Computed values

[GGA-PBEsol] monoclinic HfO2(001) surface after amination, with 3.8 bridging NH2 per nm² and 3.8 bridging OH per nm², band of the twist of NH2 bonded to two Hf (mixed with the wag of NH2 bonded to two Hf; 2 modes per cell) at the reacting site before the step N-H* + MoO2Cl2 → N-MoO2Cl* + HCl, 1.1 nm² surface cell (remark: not checked against measurements; rough, from few k-points): in-plane IR intensity per cell (x + y) = 55 km/mol